First-principles data

Compound, Case, Method, Remark, "Shortest indium–hydrogen distance, from the molecule to an inhibitor [Å]", Precursor In height above the top non-hydrogen atom of the undisturbed layer [Å], Adsorbate net charge from Bader analysis [e]
amorphous Al₂O₃ with 7.2 OH/nm², "(cyclopentadienyl)indium adsorbed on a full inhibitor layer of aniline (bound by aniline + OH* → C6H6N* + H2O; 4.5 per nm²), less one molecule per cell,, cell footprint 1.11 nm²", r2SCAN+rVV10, one patch of a glass that a learned potential made; the slab has a lower form, 3.11, 2.8, 0.02